Simulation summary

r2SCAN with semicore states predicts that an O atom (bonded to 1 In, 1 Ga and 1 Zn at 1.85 to 2.12 Å) in low-density amorphous InGaZnO₄ (4.75 g/cm³) (sample 1, generated by quenching, no defect introduced) (remark: such values missed their lab check; a learned potential made the glass) has a ¹⁷O QCC (C_Q) of 3.67 MHz.